First-principles data

Compound	Symmetry	Case	Functional	Remark	Result	measured
Ni2SiO4	Fd-3m	-	PBEsol	-	formation energy per atom -1.58 eV atom⁻¹	formation enthalpy = -328 kcal/mol (spinel, 298 K)
HfTi5N6	P-31m	-	MACE-MPA-0 (machine-learned potential)	-	wavenumber of the lowest-lying optical phonon at the Brillouin zone centre (negative if imaginary) 128.0 cm-1	-
HfTi2Nb2N5	R3m	-	PBE	-	unit cell dimension a 3.090 angstrom; lattice parameter c 38.11 angstrom; mass density 8.377 g/cm^3; average nearest-neighbor distance 2.182 angstrom; minimum first-shell coordination distance d_min of Nb 2.205 angstrom; maximum distance from Nb to its first-shell neighbors 2.225 angstrom	-
MoSe2	-	free-standing 2D crystal	PBEsol	-	wavenumber of the lowest-lying optical phonon at the Brillouin zone centre (negative if imaginary) 167.5 cm-1	-
hcp Hf	P63/mmc	-1.5% biaxial strain in the (10-10) plane	PBE	-	computed band-gap energy 0.00 eV	unstrained Hf (hcp, P63/mmc): band gap = 0 eV (a metal, no gap)
Cs3Bi	Fm-3m	in the unit cell of Rb3Bi	PBEsol	-	VRH shear modulus G 6.58 GPa; E_VRH 17.36 GPa; single-crystal elastic constant C11 18.46 GPa; single-crystal elastic constant C12 14.74 GPa; single-crystal elastic constant C44 14.22 GPa	-
Nb2SiC	P4/mmm	-1% biaxial strain in the (001) plane	PBE	-	unit cell dimension a 3.386 angstrom; lattice parameter c 4.865 angstrom; mass density 6.726 g/cm^3; average nearest-neighbor distance 2.394 angstrom; minimum first-shell coordination distance d_min of Nb 2.394 angstrom; maximum distance from Nb to its first-shell neighbors 2.432 angstrom	-
BaV2B2O7	Cmcm	-	PBE+U	-	unit cell dimension a 12.44 angstrom; unit cell dimension b 8.453 angstrom; lattice parameter c 6.039 angstrom	-
W4GeSi7	Amm2	pressurized to 4 GPa	LAK	-	density of states N(E) averaged over approximately EF ± 0.4 eV 0.089 states/eV per atom	-
ScVTe4	P-6m2	-	r2SCAN	-	magnetic moment 0.17 μB per atom	-
Zr2CN	P4/mmm	-	PBEsol	without LO-TO splitting	maximum zone-center phonon frequency (no LO-TO splitting) 521 cm-1	-
InTe	R3m	-	PBE+D3(BJ)	-	VRH shear modulus G 13.67 GPa; E_VRH 34.40 GPa; single-crystal elastic constant C11 51.90 GPa; single-crystal elastic constant C12 16.48 GPa; single-crystal elastic constant C13 12.69 GPa	-